Calculated properties

1. triclinic C14H10F3NO (P-1): r2SCAN+rVV10 effective mass mn* for electrons 3° away from the a axis 2.4 m_e, conduction-band effective mass at 10° from the normal to the (001) plane 13 m_e
2. orthorhombic CsHBrCl (Ima2): r2SCAN+rVV10 effective mass of electrons along the crystallographic a axis 0.40 m_e, electron effective mass along the c axis 0.45 m_e, electron mass parallel to the b-axis 0.46 m_e
3. trigonal GaScMgCl6 (P-31c): r2SCAN+rVV10 conduction-band effective mass parallel to the ab plane 3.5 m_e, electron effective mass along the c axis 2.6 m_e
4. monoclinic NiCu2K2F6 (C2/m): r2SCAN+U effective mass mn* for electrons 14° away from the a axis 0.65 m_e, electron mass parallel to the b-axis 0.72 m_e, conduction-band effective mass at 14° from the normal to the (001) plane 0.88 m_e